First-principles data

Within LDA, a substitutional Li impurity at the Au site (Li_Au) (9-fold site) in orthorhombic Au4Mg4Sr3 (Immm, No. 71) (1 in 12) is found to have an electronic density of states near the Fermi level (within about 0.4 eV) of 0.500 states/eV per atom.

Sn substituting for Zn (5-fold site) in CaZn2Al2 (P4/nmm) (25% Sn) was studied in r²SCAN, where its electronic density of states near the Fermi level (within about 0.4 eV) equals 0.258 states/eV per atom.